Calculated properties

compound  space group  functional  remark  net spin moment [μB/atom]
NaO  P-62m, hexagonal  DFT (PBE)  -  0.0
BaOs2O6  C2/m  r2SCAN meta-GGA  -  0.0
CrO3  P4/nmm  r2SCAN+rVV10  -  0.0
KHSO4  P21  r2SCAN+rVV10  -  0.0
(PI4)(PO2I2)  P1, triclinic  optB86b-vdW  -  0.0
Bi3TaO7  P-1, triclinic  r2SCAN meta-GGA  -  0.0
ordered Ba0.5Sr0.5I2  I4_1/amd, tetragonal  HSEsol  -  0.0
BaSr2F6  P-3m1  r2SCAN meta-GGA  -  0.0
Ag2MgO2  P4_12_12, tetragonal  HSE06 hybrid DFT  -  0.0
VTcCl5F  P1, triclinic  r2SCAN+U  -  0.0
Ti6MoIr  Pmmn, orthorhombic  r2SCAN meta-GGA  -  0.0
BPN2F2  P2_1, monoclinic  optB86b-vdW  -  0.0
RbCuBrCl2  I4/mcm, tetragonal  r2SCAN+rVV10  -  0.0
Li2Ni5Ga  I4/mmm, tetragonal  DFT (PBE)  -  0.1
ThNiBe  Pnma, orthorhombic  r2SCAN meta-GGA  -  0.0
LuPdCuIn  P4/nmm, tetragonal  r2SCAN meta-GGA  -  0.0
NaMo2O4  C2/m  r2SCAN+rVV10  -  0.0
Be2(CO3)F2  P321  r2SCAN+rVV10  -  0.0
B2 TbMg  -  DFT (PBE)  4f moments left out  0.0
Pb3Zn3WO6(PO4)2  P321, trigonal  r2SCAN+rVV10  -  0.0
LaOsB  P4/nmm, tetragonal  DFT (PBE)  -  0.0
cubic BaF2  Fm-3m  r2SCAN meta-GGA  -  0.0
K2TiTe3  Cmc2_1, orthorhombic  DFT (PBE)  -  0.0
NbAl4  I4/mmm, tetragonal  r2SCAN meta-GGA  -  0.0
Ag12Te5S2  P6/mmm, hexagonal  DFT (PBE)  -  0.0
SrNiSi2  Cmcm, orthorhombic  r2SCAN meta-GGA  -  0.0
TlGaF6  R-3, rhombohedral  r2SCAN meta-GGA  -  0.0
ordered Ga0.5Al0.5Te  Pmn2_1, orthorhombic  r2SCAN meta-GGA  -  0.0
GaOBr  Pca2_1, orthorhombic  r2SCAN+rVV10  -  0.0
YZn2Ga2  I4/mmm, tetragonal  r2SCAN meta-GGA  -  0.0
BaPaTaO6  F-43m, cubic  r2SCAN meta-GGA  -  0.0
Ca2MnGe2  Cmcm, orthorhombic  r2SCAN meta-GGA  -  0.0